[EAM (force field)] MgTi5 (space group P-6m2), at 5 GPa: wavenumber of the lowest-lying optical phonon at the Brillouin zone centre (negative if imaginary) = 58.85 cm⁻¹